Task: estimate the BEEF-vdW result for TaWCr2 in Fm-3m.
Answer: mean density of states in a window of roughly ±0.4 eV centred on E<sub>F</sub> 0.649 states/eV per atom

Task: estimate the r2SCAN+rVV10 result for Sb on the Si site (SbSi) (site 4 of 4) in Co<sub>5</sub>Ni<sub>3</sub>Si<sub>4</sub> in Pm, #6 (on 1 of 8 sublattice sites).
Answer: mean density of states in a window of roughly ±0.4 eV centred on E<sub>F</sub> 0.760 states/eV per atom